{"compound": "ScTiAg4", "space_group": "P4/mmm, No. 123", "method": "LDA", "electronic DOS in a window of about ±0.2 eV centered on the Fermi energy [states/eV per atom]": 0.536, "spin polarization P close to the Fermi level [%]": 14.05, "largest single-site spin moment (m_max) [Bohr magnetons]": 0.334}
{"compound": "GaS", "space_group": "R-3m", "system": "+2.4% uniaxial strain along [11-20], other dimensions held", "method": "r2SCAN", "direction-averaged hole mass mh (harmonic mean) [m₀]": 0.539}
{"compound": "V2CrMn3", "space_group": "R-3m, No. 166", "method": "RPA@r²SCAN", "remark": "doubtful: it includes the strain energy of another functional's geometry", "formation energy [eV atom⁻¹]": -0.03}
{"compound": "Zr2Hf4TaMoGe4", "space_group": "I4mm, No. 107", "method": "PET-OMAD-S (machine-learned potential)", "cell volume per atom [Å³ per atom]": 18.3}
{"compound": "MnSi6", "space_group": "Cmcm, No. 63", "method": "PET-OMat-S (machine-learned potential)", "remark": "without LO-TO splitting", "highest phonon wavenumber at q = 0 (without LO–TO splitting) [cm-1]": 533}
{"compound": "Li3ScBi2", "space_group": "P-3m1, No. 164", "system": "constrained to the Li3YBi2 lattice", "method": "r²SCAN-L", "electronic DOS in a window of about ±0.2 eV centered on the Fermi energy [states/eV per atom]": 0.140}
{"compound": "Sb2AsS2", "space_group": "C2/m, No. 12", "method": "LDA", "remark": "doubtful: the gap is so narrow that the bands may be crossed or inverted", "theoretical min. direct gap [eV]": 0.274}
{"compound": "Co2In3Ni2", "space_group": "R3m", "method": "PBEsol", "formation energy [eV atom⁻¹]": 0.39}
{"compound": "RuCo3NiAg3", "space_group": "P1, No. 1", "system": "P1 ordering, 40% unlike pairs", "method": "HSE06", "magnetic moment per atom [μ_B/atom]": 1.09}
{"compound": "Ti9Al3C2N", "space_group": "P-3m1", "system": "-3.6% biaxial strain in the (10-10) plane, other dimensions held", "method": "LDA", "electronic DOS in a window of about ±0.4 eV centered on the Fermi energy [states/eV per atom]": 0.699}
{"compound": "HgScAlSe2Te2", "space_group": "C2, No. 5", "method": "HSE06", "theoretical band-gap energy [eV]": 1.57}
{"compound": "orthorhombic perovskite potassium niobate", "system": "pressurized to 10 GPa", "method": "mTASK", "electron effective mass [m₀]": 0.46}
{"compound": "La2Zn5Al3", "space_group": "P-4m2, No. 115", "method": "PET-OMat-S (machine-learned potential)", "bulk elastic modulus [GPa]": 69}
{"compound": "CaCoCu4O6", "space_group": "Pmm2, No. 25", "method": "PET-OMat-S (machine-learned potential)", "cell volume per atom [Å³ per atom]": 11.5}
{"compound": "ordered Ba1.5Sr0.5CuO3", "space_group": "C2, No. 5", "method": "HSE06", "theoretical min. direct gap [eV]": 0.502}
{"compound": "BeZnTe2", "space_group": "P-4m2, No. 115", "system": "under biaxial strain of +1.5% in the (001) plane", "method": "PBEsol", "cell volume per atom [Å³ per atom]": 25.3}
{"compound": "AmO2", "space_group": "Fm-3m", "method": "r2SCAN", "remark": "without LO-TO splitting", "highest phonon wavenumber at q = 0 (without LO–TO splitting) [cm-1]": 440}
{"compound": "LuMgSn2", "space_group": "P4/nmm", "method": "HSE06", "remark": "without LO-TO splitting", "highest phonon wavenumber at q = 0 (without LO–TO splitting) [cm-1]": 271}
{"compound": "Cr2MoSe4Te2", "space_group": "P3m1, No. 156", "method": "rVV10", "remark": "not the ground state; doubtful", "cell volume per atom [Å³ per atom]": 22.4}
{"compound": "Mg2MnCl6", "space_group": "C2/m, No. 12", "system": "FM ordering", "method": "PBEsol", "magnetic moment per atom [μ_B/atom]": 0.56}
{"compound": "Pd8In2SnPbSb4", "space_group": "Cmmm, No. 65", "method": "HSE06", "theoretical band-gap energy [eV]": 0.00}
{"compound": "Bi2FeScO6", "space_group": "P4/mmm, No. 123", "system": "constrained to the Bi2FeAlO6 lattice", "method": "HSE06", "magnetic moment per atom [μ_B/atom]": 0.10}
{"compound": "Zr2Ta2C3", "space_group": "C2/m, No. 12", "system": "pressurized to 3 GPa", "method": "PBEsol", "electronic DOS in a window of about ±0.2 eV centered on the Fermi energy [states/eV per atom]": 0.285}
{"compound": "InGaAl5Sb7", "space_group": "R3m, No. 160", "method": "PBEsol", "Debye temperature from elastic constants [K]": 261.2}
{"compound": "LaFCl2", "space_group": "R3m, No. 160", "method": "rev-vdW-DF2", "electron effective mass [m₀]": 2.12}
{"compound": "full-Heusler MnCo2Al", "system": "(110) plane strained biaxially by +1.6%, remaining dimensions unchanged", "method": "PBEsol", "mean nearest-neighbor separation [Å]": 2.448, "shortest Al–X distance (X in the first shell) [Å]": 2.449, "longest Al–neighbour distance in the first coordination sphere [Å]": 2.473}
{"compound": "arsenopyrite-type iridium pernitride", "system": "(100) plane strained biaxially by -2.25%, remaining dimensions unchanged", "method": "HSE06", "mean nearest-neighbor separation [Å]": 1.595, "shortest Ir–X distance (X in the first shell) [Å]": 1.992, "longest Ir–neighbour distance in the first coordination sphere [Å]": 2.062}
{"compound": "Ti6MnSb2", "space_group": "P-62m, No. 189", "method": "PET-OMat-S (machine-learned potential)", "bulk elastic modulus [GPa]": 116}
{"compound": "InSeCl7", "space_group": "P1, No. 1", "system": "pressurized to 3 GPa", "method": "HSE06+D3", "lattice constant a [Å]": 6.166, "unit cell dimension b [Å]": 7.982, "unit-cell parameter c [Å]": 9.493, "mass density [g/cc]": 3.250, "mean nearest-neighbor separation [Å]": 2.253, "shortest In–X distance (X in the first shell) [Å]": 2.299}
{"compound": "hcp gallium", "space_group": "P6_3/mmc, No. 194", "method": "LDA", "remark": "doubtful: it includes the strain energy of another functional's geometry", "energy per atom referenced to the Pa-3 structure [meV per atom]": -7.82}
{"compound": "C4F6", "space_group": "R-3m", "system": "at 4.5 GPa", "method": "rVV10", "remark": "doubtful", "electron effective mass [m₀]": 3.20}
{"compound": "inverse Heusler Mn2CoGe", "space_group": "F-43m", "system": "-1.5% biaxial strain in the (001) plane", "method": "r2SCAN", "remark": "doubtful: the run may have ended in a false, metastable or unconverged electronic or spin state", "cell volume per atom [Å³ per atom]": 13.1}